{"formula": "BaAg2MnS4", "sg": "I222", "xc": "DFT (r2SCAN)", "fractional change in magnetic moment per fractional change in volume": 0.94, "K [GPa]": 46.4}
{"formula": "monoclinic CaMo3O13P3", "sg": "P2_1/m, #11", "xc": "r2SCAN+U", "fractional change in magnetic moment per fractional change in volume": 0.07, "K [GPa]": 65.5}